Task: estimate the r2SCAN+U result for a (01-12)-oriented ilmenite nickel(II) titanate surface (terminated by O over O and NiTi, from the bulk band edges).
Answer: conduction band minimum below the vacuum level 3.32 eV

Q: What does HSE06 give for a (001)-oriented Tm(OH)2Cl surface (space group P2_1/m) (terminated by Cl over H, from the bulk band edges) (remark: 4f levels left out)?
A: The conduction band minimum below the vacuum level is 2.01 eV.

Task: estimate the HSE06 result for a (010)-oriented FeSn(PO4)2 surface (space group P2_1/m) (terminated by 2 O over FeSnP2O4, from the bulk band edges).
Answer: conduction band minimum below the vacuum level 4.63 eV

Q: What does HSE06 give for the (11-20) surface of magnesium selenide (MgSe) (space group R3m) (terminated by MgSe over MgSe, from the bulk band edges)?
A: The conduction band minimum below the vacuum level is 3.22 eV.